Within transition-state theory on r2SCAN+rVV10, the reaction O-[C3H9Si]* + HfCp2Me2 → O-Hf(C5H5)2Me* + [C3H9Si]Me (HfCp2Me2 = bis(cyclopentadienyl)dimethylhafnium) at a full inhibitor layer of (dimethylamino)trimethylsilane (bound by SiMe3(NMe2) + H* → SiC3H9* + C2H7N; 2.8 per nm²), less one molecule per cell, on amorphous SiO2 with 4.1 OH/nm² (at a gas pressure of 10 Pa, in a 1.45 nm² simulation cell) (remark: not checked against measurements; an unconfirmed saddle; one patch of a glass that a learned potential made; the slab has a lower form; with estimated vibrations) is found to have a log10 A (s⁻¹), reaction from the adsorbed state, 250 °C of 11.6 and a decadic logarithm of the rate coefficient in s⁻¹ for reaction out of the adsorbed state at 250 °C of -8.2.
Within transition-state theory on r2SCAN+rVV10, the reaction [C3H7O]* + HfCl4 → Cl* + [C3H7O]HfCl3 at a full inhibitor layer of isopropanol (bound by iPrOH → C3H7O* + ½ H2; 3.8 per nm²) on pristine Ru(0001) (at a gas pressure of 10 Pa, in a 1.57 nm² simulation cell) (remark: not checked against measurements; from a constrained structure, not a true saddle; the top may be a constrained point on the way into the layer; with estimated vibrations) is found to have a log10 A (s⁻¹), reaction from the adsorbed state, 250 °C of 12.1 and a decadic logarithm of the rate coefficient in s⁻¹ for reaction out of the adsorbed state at 250 °C of 6.8.